Compound	Case	Method	Remark	Result
a free-standing (100) film of 8 cation layers cut from tetragonal (P42/nmc) HfO2	indexed on a 3.6 × 3.6 × 5.2 Å cell, with 1 NH3 taken up on each face per 37 Å² cell	one-shot HSE06 on r2SCAN+rVV10 orbitals and geometries	not checked against measurements; it may have no barrier to the lower form; sensitive to the arrangement of H; only metastable; the k-mesh can miss a band edge	bulk-referenced electron affinity (average of the two surfaces) 0.65 eV
slab model of the orthorhombic Pbcn Hf0.5Zr0.5O2 (001) surface (free-standing, 5 cation layers)	indices based on a 5.0 × 5.7 × 5.2 Å unit cell, layered Hf/Zr ordering, bare surfaces	HSE06 on r2SCAN+rVV10 geometries	not checked against measurements; the k-mesh can miss a band edge	bulk-referenced electron affinity (average of the two surfaces) 2.01 eV
vacuum-separated ZrO2 (010) slab containing 5 cation planes and constructed from the non-centrosymmetric orthorhombic structure (space group Pca2_1)	polar axis [001], no adsorbates	one-shot HSE06 on r2SCAN+rVV10 orbitals and geometries	not checked against measurements; it may have no barrier to the lower form; only metastable; the k-mesh can miss a band edge	electron affinity (E_vac − bulk EC), higher-E_vac face 2.82 eV; electron affinity E_vac − EC (bulk EC, lower of the two faces' vacuum levels) 2.76 eV